Computed values

r2SCAN run on Sr2AuGa3Al4 (P-4m2, tetragonal) finished: ε2^inter(3 eV) = 21, ε2^inter(5 eV) = 5.0
r2SCAN run on Mg5PdAu2Sn2 (P4/mbm) finished: ε2^inter(0.5 eV) = 157, ε2^inter(0.75 eV) = 83, ε2^inter(1 eV) = 83, ε2^inter(1.25 eV) = 46, ε2^inter(1.5 eV) = 28, ε2^inter(2 eV) = 14
r2SCAN run on MgZn2Sb2 (P-3m1, trigonal) finished: ε2^inter(3 eV) = 35, ε2^inter(5 eV) = 8.0
r2SCAN run on V4Rh5In (P4/mmm, tetragonal) finished: ε2^inter(3 eV) = 22, ε2^inter(5 eV) = 8.9
r2SCAN run on MgAg3Au2 (Cmmm, orthorhombic) finished: ε2^inter(3 eV) = 3.0, ε2^inter(5 eV) = 4.1
r2SCAN run on LaNi2B2C (I4/mmm, tetragonal) finished: ε2^inter(0.5 eV) = 18, ε2^inter(0.75 eV) = 8.8, ε2^inter(1 eV) = 11, ε2^inter(1.25 eV) = 14, ε2^inter(1.5 eV) = 17, ε2^inter(2 eV) = 23
r2SCAN run on Zr4CN3 (Pm-3m, cubic) finished: ε2^inter(3 eV) = 2.7, ε2^inter(5 eV) = 8.3
r2SCAN run on Au4Al2Sn (R-3m, rhombohedral) finished: ε2^inter(3 eV) = 7.0, ε2^inter(5 eV) = 3.4
r2SCAN+rVV10 run on SrNiC (P4/nmm) finished: ε2^inter(0.5 eV) = 25, ε2^inter(0.75 eV) = 22, ε2^inter(1 eV) = 23, ε2^inter(1.25 eV) = 25, ε2^inter(1.5 eV) = 20, ε2^inter(2 eV) = 7.2
r2SCAN run on PtZnIn (P-62m, hexagonal) finished: ε2^inter(0.5 eV) = 177, ε2^inter(0.75 eV) = 89, ε2^inter(1 eV) = 68, ε2^inter(1.25 eV) = 47, ε2^inter(1.5 eV) = 29, ε2^inter(2 eV) = 14
r2SCAN run on Ca2PtAlO6 (P2_1/c, monoclinic) finished: ε2^inter(0.5 eV) = 6.9, ε2^inter(0.75 eV) = 1.3, ε2^inter(1 eV) = 0.30, ε2^inter(1.25 eV) = 0.97, ε2^inter(1.5 eV) = 1.1, ε2^inter(2 eV) = 0.57
r2SCAN run on BaAu3Zn2 (Cmcm, orthorhombic) finished: ε2^inter(3 eV) = 8.8, ε2^inter(5 eV) = 5.3
r2SCAN run on Rh3AuGe4 (Pm, monoclinic) finished: ε2^inter(3 eV) = 16, ε2^inter(5 eV) = 12
r2SCAN run on NiPd2B (Pmma) finished: ε2^inter(3 eV) = 12, ε2^inter(5 eV) = 5.3
r2SCAN run on La2YNi2 (P4/mbm, tetragonal) finished: ε2^inter(0.5 eV) = 82, ε2^inter(0.75 eV) = 59, ε2^inter(1 eV) = 41, ε2^inter(1.25 eV) = 37, ε2^inter(1.5 eV) = 31, ε2^inter(2 eV) = 23
r2SCAN run on ScIrIn2 (Cmcm, orthorhombic) finished: ε2^inter(3 eV) = 18, ε2^inter(5 eV) = 8.0